Compound, Space group, Case, Functional, Remark, Na self-force constant along the softest principal axis [eV/Å²], Middle eigenvalue of the on-site force-constant matrix of Na [eV/Å²], on-site force constant of Na along the stiffest direction [eV/Å²]
cubic diamond (C), -, "Na(C), charge state +1, 2 unpaired electrons", GGA-PBEsol, "its small supercell probably lowers the symmetry; rough, as its spin state depends on the k-points; sensitive to a small gap between the defect's levels", 16.0, 16.4, 16.8
3C-SiC, F-43m, "Na(C), q = +3, Na displaced from the lattice site after relaxation", GGA-PBEsol, "from a small supercell, whose images affect the defect strongly; rough, as a distortion around the defect is nearly unstable", 3.6, 9.8, 10.1